Simulation summary

| Formula | Symmetry | System | Theory | Compression modulus [GPa] |
|---|---|---|---|---|
| GaHfRh | Pnma | - | PBEsol | 167 |
| GePtTi | P2₁/m | fixed VPtGe cell | PBEsol | 231 |
| Ga4As3Sb | P-43m | - | r2SCAN | 67 |
| Bi₂CuO₆ | C2 | - | MACE-MPA-0 (machine-learned potential) | 60 |